First-principles data

When SiFI⁻ formation by electron attachment to gas-phase SiFClI with loss of a neutral chlorine atom is calculated with r²SCAN-D4//ωB97X-D3(BJ) (remark: not checked against measurements), the thermochemical threshold energy at 0 K is 1.82 eV.
We ran ωB97M-V//ωB97X-D3(BJ) on gaseous MoCl2I (name: dichloroiodomolybdenum) (remark: not checked against measurements) and found that its vertical ionization energy is 9.00 eV, its adiabatic ionization energy is 8.84 eV and its adiabatic electron affinity is 2.74 eV.
We ran r²SCAN-D4//ωB97X-D3(BJ) on the GaI + H⁻ channel of DEA to gaseous GaHI (remark: not checked against measurements) and found that its thermochemical threshold energy at 0 K is 0.54 eV.
When gaseous GeFCl⁻ (doublet, anion of: chlorofluorogermylene) is calculated with ωB97X-D3(BJ), the Hirshfeld charge on the Ge atom is -0.22 e, the Hirshfeld charge on the F atom is -0.36 e, the Hirshfeld charge on the Cl atom is -0.42 e, the Hirshfeld spin population on the Ge atom is 0.88, the Hirshfeld spin population on the F atom is 0.05 and the Hirshfeld spin population on the Cl atom is 0.07.
When an In atom (neighbours O at 2.09, 2.14, 2.16, 2.22 and 2.24 Å; nearest metal In at 3.30 Å; 4.43 Å from the defect) at an O vacancy (charge +1; the missing O was bonded to 1 In, 1 Ga and 1 Zn; nearest metals Zn at 1.7 Å, Ga at 1.9 Å, In at 2.7 Å, Zn at 3.3 Å and Zn at 3.3 Å) in amorphous multicomponent oxide with In, Ga and Zn cations in a mole ratio of 5:1:6 is calculated with LAK on r²SCAN geometries (remark: not checked against measurements; a learned potential made the glass; it may ionize in a larger cell; the isotropic part lacks core polarization; this form is never the stable one in HSE06), the isotropic ¹¹⁵In hyperfine coupling is 76.0 MHz, the principal ¹¹⁵In hyperfine value (smallest in size) is 75.0 MHz, the principal ¹¹⁵In hyperfine value (middle in size) is 75.0 MHz and the principal ¹¹⁵In hyperfine value (largest in size) is 79.0 MHz.
When B substituting for Al at the 180° domain wall on (21-30) in wurtzite AlN (defect of charge 0, one per 83 Å² of domain wall, +4% biaxial strain at right angles to the polar axis, IDB* advancing by moving its pre-existing kinks (one every 2½ cells)) is calculated with r²SCAN on r²SCAN+rVV10 geometries (remark: not checked against measurements), the binding energy to the wall (positive if they attract) is 0.257 eV and the size of its energy difference between the two domains is 0.000 eV.
When H at the coincidence interface of Cu(111) with Ta-terminated trigonal Ta2N(0001) (most stable site, one solute atom per 0.72 nm², matched at 13:9 surface cells, rotated by 13.9°, Ta2N strained by -1.2% and -1.2%) is calculated with r2SCAN (remark: an idealized interface, with no sites tried inside the Ta2N), the shortest H-Cu distance from the solute is 1.86 Å, the shortest H-Ta distance from the solute is 1.94 Å, the Bader charge of the H solute is -0.62 e and the Voronoi volume of the H solute is 9.1 Å³.
We ran r²SCAN+rVV10//rev-vdW-DF2 on SiH3CH2CHCH2* on the Si-terminated RhSi(011) surface (MnP structure type, axes b < a < c) (remark: the same calculation in rev-vdW-DF2 missed its lab check) and found that its adsorption energy (negative if bound) is -1.18 eV and its formation energy (against CH4(g), SiH4(g) and H2(g)) is 2.22 eV.
When the gas-phase reaction CH3CHCO → CH3CH + CO is calculated with optB88-vdW//PBE0-D3(BJ) (remark: not checked against measurements), the reaction enthalpy at 298 K is 328.9 kJ/mol.
When an O atom (bonded to 3 In; 2.86 Å from the defect) at interstitial H (charge -1; as a hydroxyl; nearest metals In at 2.6 Å, In at 2.6 Å, In at 2.8 Å, In at 2.9 Å and In at 3.0 Å) in amorphous In2O3 (a-In2O3) is calculated with r2SCAN (remark: such values missed their lab check; a learned potential made the glass; it may ionize in a larger cell; metals trap two of the electrons, and in HSE06 such forms are almost never as stable as charge +1; includes a lasting rearrangement of the glass), the quadrupole coupling C_Q of ¹⁷O is 5.80 MHz and the field-gradient asymmetry η is 0.51.
When the Cu_Ge defect in Ge (at the measured lattice, charge -3, atom: Ge with 1 Cu at 2.28 Å and 3 Ge at 2.45 to 2.46 Å, 2.3 Å from the defect) is calculated with r2SCAN, the Bader charge of Ge (ground state) is 0.05 e and the change in the Bader charge of Ge (from the perfect crystal) is 0.05 e.
We ran B2GP-PLYP-D3(BJ)//ωB97X-D3(BJ) on the IrCl2(OH) + Cl⁻ channel of DEA to gaseous IrCl3(OH) (remark: not checked against measurements; a ground state's spin is unsure) and found that its thermochemical threshold energy at 0 K is -1.18 eV.
We ran r2SCAN on an O vacancy with 2 neighboring O replaced by 2 N, near the a-Al2O3/a-InGaZnO4 interface (within non-crystalline Al2O3, 0.4 Å from interface no. 2) (remark: one site in one model; one charge is only metastable; the defect moves or rebonds away from this site; includes a wider rearrangement of the stack; the same calculation in HSE06 missed its lab check) and found that its transition level above valence band of amorphous InGaZnO4 (+1/0) is 1.87 eV.
We ran HSE06-D3(BJ)//r²SCAN+rVV10 on the reaction Bi (adatom) + Sb (top layer) → Bi (top layer) + Sb (adatom) (incorporation of an adatom) on clean Si(001)-(2×1) capped with a single atomic layer of Sb (in-plane supercell area 2.36 nm²) (remark: not checked against measurements; includes a rearrangement of the surface) and found that its incorporation energy (negative if favourable) is 0.20 eV.
We ran HSE06//r²SCAN+rVV10 on the reaction HBr(g) → HBr(surface, split or whole) on HBr/m-ZrO2(-111) at a coverage of 5.3 HBr per nm², starting from the clean surface (1.33 nm² slab cell) (remark: not checked against measurements; a rebuilt layer, which a real surface needn't reach) and found that its mean reaction energy (from zero up to this coverage) is -1.39 eV and its mean reaction energy (from 3.0 per nm² up to this coverage) is -1.01 eV.
We ran ωB97X-D3(BJ) on gaseous InMe(OH2)⁺ (doublet, cation of: aqua(methyl)indium) and found that its Hirshfeld charge on the In atom is 0.70 e, its Hirshfeld charge on the methyl ligand is 0.07 e, its Hirshfeld charge on the aqua ligand is 0.23 e, its Hirshfeld spin population on the In atom is 0.55, its Hirshfeld spin population on the methyl ligand is 0.43 and its Hirshfeld spin population on the aqua ligand is 0.02.
When Al(C2H5)Cl2 adsorbed on the Al/Sc-terminated Al3Sc(111) surface is calculated with r²SCAN+rVV10//rev-vdW-DF2 (remark: the same calculation in rev-vdW-DF2 missed its lab check), the adsorption energy (negative if bound) is -1.86 eV and the formation energy (against Al(s), CH4(g), HCl(g) and H2(g)) is -2.53 eV.
When a Ga atom (neighbours O at 1.83, 1.84 and 1.84 Å; H at 1.68 Å; nearest metal Zn at 3.01 Å; 1.68 Å from the defect) at an O vacancy holding one H (charge -1; as H on metal; the missing O was bonded to 2 Ga and 1 Zn; nearest metals Zn at 1.6 Å, Ga at 1.8 Å, Zn at 3.0 Å, Ga at 3.2 Å and Zn at 3.3 Å) in non-crystalline Ga-Zn oxide of metal composition Ga:Zn = 1:2 is calculated with HSE06 ΔSCF on r²SCAN geometries (remark: not checked against measurements; a learned potential made the glass; metals trap two of the electrons, and in HSE06 such forms are almost never as stable as charge +1; without the cell's charged background, about 0.2 eV higher per unit of positive charge), the core-level Ga 2p binding-energy shift (relative to its element's mean in the defect-free film) is 0.74 eV.
When the gas-phase reaction Ge(NEt2)4 + H2O → Ge(NEt2)3(OH) + HNEt2 is calculated with ωB97M(2)//PBE0-D3(BJ) (remark: not checked against measurements), the reaction enthalpy at 298 K is -27.1 kJ/mol.
We ran RPBE//r²SCAN+rVV10 on the reaction HfH* + 3 F* → Hf vacancy + HfHF3(g) at a top Hf atom (originally bonded to 6 F) on non-crystalline HfF4 (1.39 nm² slab cell) (remark: not checked against measurements; one site of one small amorphous model) and found that its desorption energy of the etch product is 0.57 eV.
We ran RPBE//rev-vdW-DF2 on ZnBr2 [I41/acd, no. 142] (remark: not checked against measurements) and found that its harmonic free energy of formation at 200 °C (from solid Zn and Br2 gas at 1 bar) is -0.645 eV/atom, its harmonic free energy of formation at 300 °C (from solid Zn and Br2 gas at 1 bar) is -0.594 eV/atom and its harmonic free energy of formation at 400 °C (from solid Zn and Br2 gas at 1 bar) is -0.544 eV/atom.
When the aqueous scission of the scandium–oxygen bond in ScF2(H2O)-OSc(OH)2(H2O) (a molecular model for Sc2O3) by HF in the presence of H3O⁺ (explicit solvation by 3 extra waters, 1 molar etchant in preassociated form, bond from metal to entering group formed first) is calculated with LC-ωPBE-D3(BJ)/SMD//B3LYP-D4 (remark: this method missed its lab check; the metal has fewer neighbors than in many solids, so may react far more easily than its film; the metal may hold too few waters; ωB97M-V's barriers on metals are below measured ones; forms with a further bridge, which can be much lower, were left out), the Gibbs energy barrier at 25 °C (largest rise from the reactants or any minimum reached first) is 43.7 kJ/mol and the log10 of the Eyring rate per bond in s⁻¹ (25 °C, 1 mol/L of preassociated etchant) is 5.1.
When tetragonal P42/nmc HfO2 with Ca substituting 9.38% of the cation sites and charge-compensating vacancies on 4.69% of the O sites (stress-free, Hf29Ca3O61 SQS supercell, one configuration) is calculated with HSE06 (remark: not checked against measurements; the tetragonal cell is distorted, and is tetragonal only on average; the cell is held, and may deform if free; nearer to cubic than to tetragonal), the mean optical permittivity is 4.27.
We ran ωB97M-V//r²SCAN+rVV10 on the reaction O-[C3H9Si]* + Ru(EtCp)2 → O-Ru(EtCp)* + [C3H9Si]EtCp (Ru(EtCp)2 = bis(ethylcyclopentadienyl)ruthenium) at a full inhibitor layer of hexamethyldisilazane (bound by SiMe3(NHSiMe3) + H* → SiC3H9* + SiC3H11N; 0.7 per nm²) on SiOCH model surface of methylated a-SiO2 (2.8 Si-CH3/nm², 1.4 OH/nm²) (in-plane cell area 1.45 nm²) (remark: not checked against measurements; from a constrained structure, not a true saddle; one patch of a glass that a learned potential made; the slab may have a lower form) and found that its transition-state energy (relative to the separated reactants) is 3.64 eV and its activation barrier (from the adsorbed state) is 4.48 eV.